Computed values

With r2SCAN+U, we obtain for CaYNiF7 (Pmn21) a magnetization M of 0.0 μB per atom.

Calculations on Cu2CaO3 (Pmmn) with r2SCAN+U yield a calculated E_gap of 1.8 eV.

Calculations on MoCaSrTe4 (P2/m) with r²SCAN yield an enthalpy of formation of -1.2 eV atom⁻¹.

Calculations on TlLu3C (Pm-3m) with r²SCAN yield a ρ_calc of 11.49 g cm⁻³, an atomisation energy per atom of 5.18 eV atom⁻¹ and a D(EF) of 0.054 per eV per atom.

With r²SCAN, we obtain for VRu2Sb (Fm-3m) a bulk elastic modulus of 220 GPa.

With r²SCAN, we obtain for PbO2 (P42/nmc) a decomposition energy (negative if stable) of 53 meV per atom and a D(EF) of 0.02 per eV per atom.

Calculations on Fe3Mg5H20 (I-4) with GGA-PBEsol yield a magnetization M of 0.0 μB per atom.

With r²SCAN, we obtain for TiHf2N4 (Pnma) an average volume per atom of 12 Å^3/atom.

With r²SCAN, we obtain for AlPt3O2 (P-3m1) an enthalpy of formation of -1.4 eV atom⁻¹.

Calculations on TcMo3Ba4O12 (Im-3m) with r²SCAN yield a ρ_calc of 7.06 g cm⁻³, a decomposition energy (negative if stable) of 35 meV per atom, an atomisation energy per atom of 5.85 eV atom⁻¹ and a D(EF) of 0.17 per eV per atom.

Calculations on Na2Sn2Se3 (Cc) with rev-vdW-DF2 yield an average volume per atom of 28 Å^3/atom.

With r2SCAN+rVV10, we obtain for CrZn2S4 (Fd-3m) a ρ_calc of 4.11 g cm⁻³, a decomposition energy (negative if stable) of 357 meV per atom, an atomisation energy per atom of 3.37 eV atom⁻¹ and a D(EF) of 0.38 per eV per atom.

With r2SCAN+rVV10, we obtain for InAlSnO5 (C2/m) a magnetization M of 0.0 μB per atom.

With r²SCAN, we obtain for TaGa2O5 (Pc) a ρ_calc of 7.06 g cm⁻³, a decomposition energy (negative if stable) of 29 meV per atom and an atomisation energy per atom of 5.91 eV atom⁻¹.

With r2SCANh, we obtain for TaNb2N5 (Cmcm) a magnetization M of 0.0 μB per atom.

With r²SCAN, we obtain for InPt2Pd2 (C2/c) an average volume per atom of 16 Å^3/atom.

With r2SCAN+U+rVV10, we obtain for Co11O15Te2 (P-1) a ρ_calc of 5.95 g cm⁻³.

In experiments on CaGeO3 (perovskite, Pnma), the density is 5.17 g/cm³. Calculations on CaGeO3 (R-3c) with r²SCAN yield a ρ_calc of 5.15 g cm⁻³, a decomposition energy (negative if stable) of 74 meV per atom and an atomisation energy per atom of 5.36 eV atom⁻¹.

Calculations on In3YO6 (Ibca) with r²SCAN yield an enthalpy of formation of -2.3 eV atom⁻¹.

With HSE, we obtain for Al4Cd7CaAs4S8 (Cm) a calculated E_gap of 1.6 eV.

Calculations on GaInMn3As4 (P-42m) with r2SCAN+rVV10 yield a site magnetic moment (max.) of 4.11 μB, a saturation magnetic polarisation Js of 0.28 T, a spin polarization ratio at the Fermi energy (absolute value) of 11 % and an energy of the lowest non-ferromagnetic order relative to the ferromagnetic state of -306 meV per magnetic atom.

Calculations on CuAuO(SeO3) (P21/c) with r2SCAN+rVV10 yield a site magnetic moment (max.) of 0.58 μB, a saturation magnetic polarisation Js of 0.00 T and an energy of the lowest non-ferromagnetic order relative to the ferromagnetic state of -58 meV per magnetic atom.

With r2SCAN+rVV10, harmonic, we obtain for AlNaO2 (I-42d) a minimum optical phonon frequency at q = 0 (r2SCAN, imaginary given as negative) of 148 1/cm, a highest Γ-point phonon frequency without LO-TO splitting (r2SCAN) of 817 1/cm, a min. cell-doubling phonon freq. (r2SCAN, imaginary as negative) of 71 1/cm, a largest-magnitude imaginary frequency in the r2SCAN phonon spectrum (shown as negative, 0 if none) of 0 1/cm, a highest lattice vibrational frequency from the r2SCAN meta-GGA of 923 1/cm and a mean vibrational frequency from the r²SCAN functional of 408 1/cm.

With r²SCAN, we obtain for Mo2TaN5 (Pca21) a magnetization M of 0.0 μB per atom.